1. InP (indium phosphide), sodium at an interstitial site, charge +1, no free-carrier scattering: PBEsol (partly with r²SCAN force constants) + T-matrix and Boltzmann transport (remark: the same calculation in r2SCAN missed its lab check on dopants that give free carriers; the defect's scattering is probably a little low) lattice thermal conductivity at room temperature for a defect concentration of 1 × 10¹⁷ cm⁻³ 51.1 W/m-K, lattice thermal conductivity at room temperature for a defect concentration of 1 × 10¹⁸ cm⁻³ 50.5 W/m-K, 300 K lattice thermal conductivity at a defect density of 1E19 cm-3 45.6 W/m-K, κ_ph (T = 300 K, N_def = 1 × 10²⁰ cm⁻³) 28.6 W/m-K, lattice thermal conductivity at room temperature for a defect concentration of 1 × 10²¹ cm⁻³ 13.8 W/m-K
2. sapphire (aluminum oxide), defect pair of nitrogen at the oxygen position and zirconium at the aluminum position, in its lowest form at each charge: hybrid DFT (HSE06) (remark: not checked against measurements) formation energy relative to the unstrained crystal at -1.5% hydrostatic volume strain, defect charge 0 298 meV, formation energy relative to the unstrained crystal at +1.5% hydrostatic volume strain, defect charge 0 -289 meV, change in defect formation energy at -2% biaxial strain in the (001) plane for charge state 0 709 meV, change in defect formation energy at +2% biaxial strain in the (001) plane for charge state 0 -658 meV, ΔE_form (-1% strain, uniaxial stress ∥ [100], q = 0, most stable orientation) 114 meV, ΔE_form (+1% strain, uniaxial stress ∥ [100], q = 0, most stable orientation) -124 meV
3. lone Co adatom on the In-alloyed Al(111) surface, with In in 25% of top-layer sites: RPBE (remark: the same calculation in r2SCAN+rVV10 missed its lab check on metal adatoms; the adatom is metastable, as it's lower once it enters or rearranges the surface; functionals disagree on its spin; the added element's arrangement is assumed) adsorption energy relative to the free atom (negative = bound) -3.593 eV
4. As substituting for one Al atom at a depth of 2.9 Å in Al-terminated NiAl(100): BEEF-vdW on rescaled rev-vdW-DF2 geometries (remark: the same calculation in rev-vdW-DF2 missed its lab check on pure metals; the clean slab may be magnetic) ΔE for host + AsH₃(g) → host with As in place of one Al + 3/2 H₂(g) + Al(s) 1.04 eV
5. clean (111) surface of rhodium, Cl atom (in Cl2Si; bonded to Si) of reacted SiHCl3 (split into Cl2Si (on Rh), H (on Rh) and Cl (on Rh)), coverage 1.01 per nm²: PBEsol ΔSCF on r²SCAN+rVV10 geometries (remark: its lab check passed, but had no case like this; other products may be lower) Cl 2p3/2 core-level binding energy (CLBE, Fermi-level reference, aligned to one measured peak) 198.89 eV
6. amorphous In-Zn mixed oxide with a molar In-to-Zn ratio of 2:1, Zn atom (bonded to 4 O at 1.94 to 1.98 Å), defect-free, quenched sample 3: r²SCAN with semicore states (remark: such values missed their lab check; a learned potential made the glass) C_Q (e²qQ/h) of ⁶⁷Zn 18.6 MHz
7. rutile germania [No. 136], zinc at the germanium position, charge 0, spin 1, about Cs symmetry, nucleus: O with 2 Ge at 1.81 to 1.83 Å and 1 Zn at 1.95 Å, 4.04 Å from the atom with the most spin: hybrid DFT (HSE06) isotropic part of the ¹⁷O hyperfine tensor -4.57 MHz, axial component of the ¹⁷O hyperfine tensor, (A∥ − A_iso)/2 -5.80 MHz, ¹⁷O quadrupole coupling constant 7.48 MHz, η_EFG 0.65, net unpaired spin inside the atomic Voronoi polyhedron 0.065 electrons, integrated s spin density inside the atomic PAW sphere 0.002 electrons
8. β-Si₃N₄(0001) slab with 6.0 F and 6.0 NH per nm² on its surface, surface Si atom (bonded to 3 N, and to C of the adsorbate; 1.2 Å below the adsorbate-free surface's top heavy atom) beside reacted HfCp2Me2 (split into C11H13FHf (with F from the slab, with no bond to the surface) and CH3 (on Si)), coverage 0.67 per nm²: r²SCAN ΔSCF on r²SCAN+rVV10 geometries (remark: its lab check passed, but had no case like this; other products may be lower) E_B(Si 2p3/2) (adsorbate-free surface E_vac = 0, calibrated to one experimental line) 106.46 eV, ΔE_B(Si 2p3/2) relative to the substrate line -0.33 eV, ΔBE_initial(Si 2p3/2) vs. substrate peak -0.50 eV, final-state (screening) contribution to the Si 2p3/2 binding energy shift from the substrate line 0.17 eV